First-principles data

NiAl (Pm-3m), in shear on (110) along [1-10], other stresses relaxed by PBEsol (remark: the same calculation in r2SCAN missed its lab check; in r2SCAN an instability sets in before the peak) => ideal shear strength (first peak of the true stress) 20.5 GPa
Cu₆Sn₅ (C2/c, monoclinic), η′-phase structure, axes b < c < a, β = 98°, in shear on (110) along [-110], other stresses relaxed by r2SCAN (remark: this method missed its lab check; earlier instabilities weren't tested) => ideal shear strength (first peak of the true stress) 6.27 GPa
gallium phosphide (GaP) (F-43m, cubic), shear plane (111), shear direction [-1-12], remaining stresses zero by RPBE (remark: the same calculation in r2SCAN missed its lab check) => ideal shear strength (first peak of the true stress) 11.5 GPa
nickel germanide (NiGe) (Pnma, orthorhombic), structure type MnP, b < a < c, shear plane (010), shear direction [100], all other σij = 0 by r2SCAN (remark: this method missed its lab check) => ideal shear strength (first peak of the true stress) 15.0 GPa, ratio of the ideal strength to the shear modulus 0.127
AlAs (F-43m), in shear on (110) along [001], other stresses relaxed by HSE06 on r2SCAN geometries (remark: the same calculation in r2SCAN missed its lab check) => ideal shear strength (estimated at r2SCAN's peak strain) 15.9 GPa
tungsten carbide (WC) (P-6m2, hexagonal), structure type WC, shear plane (10-11), shear direction [-12-10], other σij = 0 by r2SCAN (remark: this method missed its lab check) => ideal shear strength (first peak of the true stress) 37.9 GPa, ratio of the ideal strength to the shear modulus 0.138
cadmium sulfide (CdS) (P6₃mc, hexagonal), hexagonal wurtzite, shear plane (0001), shear direction [2-1-10], cell otherwise free to deform by HSE06 on r2SCAN geometries (remark: the same calculation in r2SCAN missed its lab check) => ideal shear strength (estimated at r2SCAN's peak strain) 3.24 GPa
boron arsenide (BAs) (F-43m, cubic), shear plane (110), shear direction [001], remaining stresses zero by r2SCAN (remark: this method missed its lab check) => ideal shear strength (first peak of the true stress) 30.0 GPa, ratio of the ideal strength to the shear modulus 0.191
titanium dioxide (TiO₂) (P4₂/mnm, tetragonal), rutile-type structure, shear on (110) along [001], other stresses relaxed by HSE06 on r2SCAN geometries (remark: the same calculation in r2SCAN missed its lab check; in r2SCAN an instability sets in before the peak) => ideal shear strength (estimated at r2SCAN's peak strain) 23.7 GPa
vanadium disilicide (VSi₂) (P6₂22, hexagonal), C40 phase, pure shear stress on the (0001) plane in the [01-10] direction by r2SCAN (remark: this method missed its lab check) => ideal shear strength (first peak of the true stress) 24.6 GPa, ratio of the ideal strength to the shear modulus 0.168
cadmium telluride (CdTe) (F-43m, cubic), shear plane (110), shear direction [001], remaining stresses zero by RPBE (remark: the same calculation in r2SCAN missed its lab check) => ideal shear strength (first peak of the true stress) 4.62 GPa
rhodium silicide (RhSi) (P2₁3, cubic), B20 structure, relaxed shear on (001) along [010] by RPBE (remark: the same calculation in r2SCAN missed its lab check) => ideal shear strength (first peak of the true stress) 9.87 GPa